| Crystal | Symmetry | Case | Theory | Result |
|---|---|---|---|---|
| Mg<sub>2</sub>Zn<sub>3</sub>SeS<sub>4</sub> | I-4m2 | - | r2SCAN+rVV10 | formation energy -1.20 eV/atom |
| Hf<sub>2</sub>V<sub>2</sub>C<sub>3</sub> | C2/m | Be interstitial defect | DFT (r2SCAN) | binding energy of one added Be atom -1.46 eV; volume that one added Be atom takes up 7.3 Å³; change of the cell's net moment with one Be atom added 0.00 μB |
| TiNb<sub>2</sub>Mo | Fm-3m | - | DFT (r2SCAN) | net magnetic moment 0.00 μB/atom |
| PbMg8Be7Te16 | I-4 | (103) surface | DFT (r2SCAN) | surface energy 0.51 J/m2 |